Relaxed structures from a DFT study of W substituting for Ni at the Σ5 (310)[001] symmetric tilt grain boundary in fluorite NiSi2

They can include metastable forms and reference structures, such as a clean host or a free molecule. Learned potentials proposed many of the starting structures, and made any amorphous part.

A slab (Ni55Si112W), relaxed in r2SCAN with the first 26 atoms held:
168
Lattice="5.3861 8.5162 0 -5.3861 8.5162 0 0 0 37.64" pbc="T T F"
Ni -0.23 6.217 18.13
Ni -0.23 14.733 18.13
Si -4.056 10.479 18.212
Si 1.33 10.479 18.212
Si -1.439 10.577 18.234
Si 3.947 10.577 18.234
Si -1.525 4.531 19.101
Si -1.525 13.046 19.101
Si 1.354 4.805 19.171
Ni -2.628 8.946 19.198
Ni 2.758 8.946 19.198
Si 1.354 13.321 19.171
Ni -4.043 7.02 19.839
Si -1.496 6.996 19.829
Ni 1.343 7.019 19.839
Si 3.89 6.996 19.829
Si 0.082 2.97 19.974
Si 0.082 11.487 19.974
Ni -2.606 5.163 21.07
Ni 2.78 5.162 21.07
Si -3.947 8.991 21.174
Si 1.439 8.991 21.174
Si -1.452 9.127 21.224
Si 3.934 9.127 21.224
Ni 0.034 2.175 22.011
Ni 0.034 10.691 22.011
Si 2.55 12.689 6.534
Si 2.53 4.471 6.634
Si 1.428 2.451 7.295
Si 0.749 11.471 7.478
Si -0.947 3.185 7.633
Si 0.746 4.91 8.077
Si -0.943 13.111 8.06
Ni -0.061 1.049 8.188
Si 1.447 13.968 8.183
Si -4.031 7.886 8.852
Si -1.583 7.949 8.938
Si 1.408 7.947 8.946
Si 3.828 7.931 8.88
Ni -2.799 12.019 9.016
Ni 2.565 12.125 9.044
Si 1.13 10.298 9.578
Ni -0.059 6.31 9.729
Si -1.482 10.255 9.695
Ni -0.17 14.697 9.693
Si 3.948 10.428 9.794
Si -4.157 10.403 9.865
Si 1.224 4.522 10.58
Si -1.452 4.569 10.581
Si -1.457 12.984 10.595
Si 1.2 13.004 10.636
Ni -2.91 8.697 10.796
Ni 2.618 8.829 10.791
Si -1.466 7.039 11.419
Si 1.236 7.095 11.437
Si 3.936 7.067 11.406
Ni -0.124 11.232 11.433
Ni -0.106 2.841 11.52
Si -4.245 7.009 11.46
Ni -2.841 5.369 12.342
Ni 2.587 5.387 12.298
Si -1.493 9.601 12.331
Si -4.196 9.624 12.389
Si 1.226 9.617 12.379
Si 3.93 9.676 12.383
Si -1.49 3.678 13.149
Si 1.222 12.144 13.125
Si -1.474 12.157 13.106
Si 1.25 3.691 13.156
Ni -0.144 7.898 13.163
Ni -0.169 16.43 13.184
Si -1.511 6.244 14.02
Si 1.226 6.24 13.999
Si 3.877 6.245 14.022
Ni -2.808 10.503 14.043
Si 1.214 14.769 14.019
Ni 2.573 10.505 14.077
Ni -0.128 4.539 14.805
Ni -0.135 13.036 14.776
Si -4.182 8.796 14.866
Si -1.465 8.794 14.87
Si 1.203 8.794 14.861
Si 3.905 8.791 14.891
Si -1.452 2.862 15.707
Si 1.214 2.862 15.698
Ni -2.861 7.138 15.733
Ni 2.516 7.126 15.729
Si -1.455 11.368 15.703
Si 1.209 11.38 15.711
Ni -0.094 1.149 16.544
Si -1.498 5.411 16.484
Si 1.18 5.405 16.524
Ni -0.096 9.662 16.546
Si -1.499 13.916 16.477
Si 1.18 13.919 16.511
Ni -2.831 12.254 17.336
Ni 2.555 12.262 17.339
Si -1.475 7.994 17.392
Si 3.91 7.994 17.389
Si -4.133 7.941 17.604
Si 1.249 7.936 17.599
Si -4.005 6.655 22.087
Si 1.387 6.659 22.08
Si -1.307 6.678 22.174
Si 4.088 6.668 22.18
Si -1.335 3.994 22.704
Si 1.432 4 22.708
Si -1.334 12.507 22.7
Si 1.431 12.511 22.7
Ni -2.651 8.311 23.075
Ni 2.75 8.308 23.073
Ni 0.05 5.713 23.702
Si 1.386 10.023 23.734
Ni 0.052 14.211 23.718
Si -4.009 10.015 23.758
Si -1.294 10.029 23.76
Si 4.1 10.017 23.782
Si -4.014 7.405 24.642
Si 1.371 7.414 24.63
Ni -2.645 11.725 24.553
Ni 2.732 11.723 24.553
Si -1.273 7.427 24.659
Si 4.112 7.419 24.668
Si -1.294 4.857 25.38
Si 1.389 4.857 25.384
Ni 0.057 9.149 25.433
Si -1.286 13.369 25.409
Si 1.385 13.367 25.413
Ni 0.056 0.604 25.486
Si -1.308 2.319 26.264
Si 1.407 2.32 26.265
Ni -2.64 6.538 26.284
Ni 2.733 6.539 26.281
Si -1.315 10.832 26.273
Si 1.415 10.832 26.275
Ni 0.045 3.998 27.059
Si -1.324 8.281 27.096
Si 1.427 8.282 27.095
Ni 0.047 12.502 27.108
Si -3.997 8.242 27.172
Si 4.098 8.241 27.174
Ni -2.668 9.93 27.917
Ni 2.775 9.93 27.921
Si -1.352 14.249 27.933
Si 1.449 14.247 27.936
Si -1.27 5.686 27.973
Si 1.366 5.683 27.97
Ni 0.05 7.418 28.628
Si 1.384 3.159 28.847
Ni 0.048 15.925 28.801
Si -1.283 3.161 28.853
Si -1.478 11.585 28.889
Si 1.58 11.588 28.883
Ni -2.569 4.902 29.613
Ni 2.667 4.902 29.609
Si -1.245 9.071 29.698
Si 1.35 9.065 29.691
Si -3.989 9.084 29.768
Si 4.089 9.086 29.782
W 0.049 13.346 29.761
Ni 0.053 2.237 30.347
Ni 0.056 10.788 30.303
Si -1.173 6.553 30.486
Si 1.268 6.552 30.492
Si -3.922 6.53 30.776
Si 4.015 6.531 30.765
Ni -2.576 8.165 31.198
Ni 2.67 8.163 31.203
